First-principles data

HSE gives the (100) tetragonal TiBi4 surface (No. 124) (13.9 Å film) (remark: doubtful: it includes the strain energy of another functional's geometry) a surface energy σ of 0.23 J/m². MS1 predicts that a neutral vacant barium site in monoclinic Ba2CaIn2Sb4 (No. 12) (36-atom cell) has a DOS near EF (about ±0.4 eV) of 0.193 states/eV per atom. r²SCAN predicts that rhombohedral YSc2AlO6 (No. 146) has a theoretical widest band gap in the vicinity of the Fermi level of 4.960 eV and a theoretical occupied-unoccupied gap of 4.960 eV. vdW-DF2 gives the (100) surface of Ba2Si3O8 (P21/c) (12.4 Å film) an ionization potential (IP) of 5.78 eV. r²SCAN+D3(BJ)-ATM predicts that an isolated sheet of rhombohedral Y2CBr2 (No. 166) (2 layers) (remark: doubtful) has a hole effective mass mh* harmonically averaged over directions of 0.835 m0. TM predicts that substitutional cobalt in Cu (6.25% Co) has a DOS near EF (about ±0.4 eV) of 0.378 states/eV per atom, a spin polarization near the Fermi level of -17.73 %, a net spin magnetization integrated over the cell of 1.511 Bohr magnetons and a largest local spin magnetic moment μ_spin of 1.602 Bohr magnetons. HSE gives the (010) monoclinic RuBiAs surface (No. 14) (6.4 Å film) (remark: doubtful: it includes the strain energy of another functional's geometry) a surface energy σ of 0.93 J/m². r²SCAN gives orthorhombic Mg5Y3 (No. 65) a unit-cell edge length a of 7.693 angstrom, a length of lattice vector b of 10.58 angstrom and a c lattice constant of 5.210 angstrom. GGA-PBEsol predicts that tetragonal HfTi2Zn3 (No. 123) has a volume per atom of 15.7 Å³ per atom. HSE predicts that the (10-10) surface of Mn6Ge2P (P-62m) (16.4 Å film) has a magnetic moment per atom of 2.29 μB per atom. r²SCAN predicts that the (010) orthorhombic Co2PtNi4 surface (No. 44) (8.7 Å film) has a DOS near EF (about ±0.2 eV) of 1.008 states/eV per atom, a spin polarization near the Fermi level of -68.62 % and a largest local spin magnetic moment μ_spin of 2.116 Bohr magnetons. GGA-PBEsol predicts that zinc at the gold position (next to 5 Au and 6 Cu) in orthorhombic Au6Cu5 (No. 71) (1 in 18) has a substitution energy of -0.22 eV.